DFT results

Q: What does GGA-PBE give for zinc-blende aluminum nitride ((001) plane strained biaxially by +1.6%, remaining dimensions unchanged)?
A: The lowest optical-branch frequency at the BZ center (negative for an imaginary mode) is 602.4 cm-1 and the average ε∞ is 4.728.
Measurements on unstrained AlN (zinc blende, F-43m) find an electronic permittivity of 4.2.

Q: What does r²SCAN give for Ti2WMoC4 (C2/m)?
A: The calculated band gap is 0.00 eV.

Task: estimate the HSE result for AlAs3Ga3P (Pm).
Answer: calculated Eg^dir 1.943 eV

Task: estimate the rev-vdW-DF2 result for Mo4SSeTe6 (Pm) (+0.75% [010] uniaxial strain).
Answer: maximum first-shell bond length around sulfur 2.446 Å and strain averaged over the two transverse directions -0.159 %

Task: estimate the DFT-LDA result for In3GaSb4 (P-43m) (remark: doubtful; without LO-TO splitting).
Answer: highest-frequency Γ mode without LO–TO splitting 194 cm-1

Q: What does SevenNet-0 (machine-learned potential) give for ScCu2InO4 (P2/m) (-4.5% uniaxial strain along [100])?
A: The E(ε) − E(0) is 10.53 meV per atom and the applied uniaxial stress (σ > 0 for tension) is -5.352 GPa.

Task: estimate the rev-vdW-DF2 result for Al2CuRu (P4/mmm).
Answer: formation energy -0.48 eV/atom

Task: estimate the GFN1-xTB (tight binding) result for B3N2P (Imm2).
Answer: lowest optical-branch frequency at the BZ center (negative for an imaginary mode) 352.2 cm-1

Q: What does DFT-LDA give for SnGeSe2 (P4/mmm)?
A: The formation energy is -0.32 eV/atom.

Q: What does AM05 give for Al3Cd2InO8 (Cm) (biaxial ε∥ = +4.5%, (001) plane)?
A: The calculated band gap is 0.98 eV.

Q: What does AM05 give for tetragonal zirconium dioxide?
A: The calculated band gap is 3.91 eV.
As measured, it has a band gap of 5.8 eV (tetragonal).

Task: estimate the GLLB-SC result for ordered GaSe0.5S0.5 (P-6m2) (biaxial ε∥ = -2.4%, (0001) plane).
Answer: harmonic average of the effective mass of holes over crystal directions 0.474 m0

Q: What does GGA-PBEsol give for BTO (C2221) (biaxial ε∥ = +2.4%, (001) plane)?
A: The calculated Eg^dir is 2.025 eV.
As measured, unstrained BaTiO3 (P4mm) has a smallest direct gap of 3.05 eV (298 K, optical absorption).

Q: What does MACE-MPA-0 (machine-learned potential) give for lithium hexafluoromanganate(IV) (P-3m1) (biaxial ε∥ = -2%, (0001) plane)?
A: The E(ε) − E(0) is 3.032 meV per atom and the average in-plane stress (σxx + σyy)/2 (tensile > 0) is -2.280 GPa.

Q: What does revTPSS give for N2NbV (P4/mmm)?
A: The net spin moment is 0.30 μ_B/atom.

Q: What does GGA-PBEsol give for Cu3S2Se (P3m1) (at 3 GPa)?
A: The mean atomic volume is 17.2 Å³/atom.